Simulation summary

rhombohedral PdBrCl [R-3m], periodic 4/4 multilayer / rev-vdW-DF2 / ΔE_f -0.37 eV atom⁻¹
InGaPAs [Pmm2], 3 + 3 superlattice / PET-OMAD-S (machine-learned potential) / cell volume per atom 24.0 Å³ per atom
tetragonal Co2NiIrAl4 [P4/mmm], periodic 1/1 multilayer / PBEsol / DOS near E_F (about ±0.4 eV) 0.483 states/eV per atom / near-E_F spin polarization 1.22 %
gallium selenide, atomically thin sheet, two monolayers stacked with a 180° twist, selenium over hollow sites / PBEsol+D3(BJ) / EA 3.84 eV